DFT results

Task: estimate the r2SCAN+rVV10 result for AlPtRhFe [Pmmm, #47].
Answer: net spin moment 0.98 Bohr magnetons per atom

Task: estimate the DFT-LDA result for Fe2Co2PdNi [Cm].
Answer: net spin moment 1.56 Bohr magnetons per atom

Q: What does DFT (PBE) give for Ni4Sc3Ge2Si2 [Immm, #71]?
A: The net spin moment is 0.00 Bohr magnetons per atom.

Q: What does PBEsol+U give for WNiSrBaO6 [F-43m, #216] (uniaxial strain ε = +0.8% along [001])?
A: The net spin moment is 0.20 Bohr magnetons per atom.

Q: What does DFT-LDA give for MgFe6Ga6 [P6/mmm] (remark: doubtful)?
A: The net spin moment is 0.82 Bohr magnetons per atom.

Task: estimate the DFT (PBEsol) result for Co2Ir [I4/mmm] (at 5 GPa).
Answer: net spin moment 0.00 Bohr magnetons per atom

Q: What does PBE+U give for VAgRbO3 [Cmcm, #63]?
A: The net spin moment is 0.17 Bohr magnetons per atom.

Task: estimate the LAK result for AlCuNiTi [P4mm, #99].
Answer: net spin moment 0.30 Bohr magnetons per atom

Task: estimate the rSCAN result for CrFeSi2 [P2_1, #4] (uniaxial strain ε = -1.5% along [100]).
Answer: net spin moment 0.47 Bohr magnetons per atom

Task: estimate the PBE+D3(BJ) result for VAlAs2I2 [Cm, #8] (uniaxial strain ε = -1.5% along [010]).
Answer: net spin moment 0.14 Bohr magnetons per atom

Task: estimate the BLYP result for BiFeRu2 [Fm-3m, #225] (lattice parameters set to Ru2FeSn values).
Answer: net spin moment 1.11 Bohr magnetons per atom

Q: What does DFT-LDA give for Ni2PtMn [Pmm2, #25] (-2% (001) biaxial strain)?
A: The net spin moment is 1.08 Bohr magnetons per atom.

Q: What does SCAN give for pyrochlore Mo2Y2O7?
A: The net spin moment is 0.36 Bohr magnetons per atom.

Task: estimate the DFT (PBE) result for VHf3S8 [P2/m, #10] (uniaxial strain ε = -2% along [010]).
Answer: net spin moment 0.08 Bohr magnetons per atom

Q: What does r2SCAN meta-GGA give for CoHg2MgO4 [Cm, #8]?
A: The net spin moment is 0.00 Bohr magnetons per atom.

Q: What does DFT (PBEsol) give for Mn3CdTe4 [P-3m1, #164] (remark: not the ground state)?
A: The net spin moment is 1.43 Bohr magnetons per atom.